{"compound": "gallium arsenide", "space_group": "F-43m", "system": "Be_Ga at the As core of the vacancy-type Frank partial, b = 1/3⟨111⟩, line direction ⟨110⟩, stacking fault on (111), lowest-energy core structure found, one defect per 16.0 Å of dislocation line", "method": "r2SCAN", "d_min(Be–X) in bulk, X = any neighboring atom, charge state -1 [Å]": 2.29, "Lowdin charge of Be, bulk defect in charge state -1 [e]": 1.36}